Computed values

## Sn2Pb2O5Te [I422], at 2 GPa
r²SCAN results
DOS near EF (about ±0.2 eV): 0.147 states/eV per atom

## Ti2TaWCo8 [R3m]
GGA-PBE results
DOS near EF (about ±0.4 eV): 1.526 states/eV per atom
degree of spin polarisation around EF: -9.91 %
largest atomic spin magnetic moment: 0.442 μB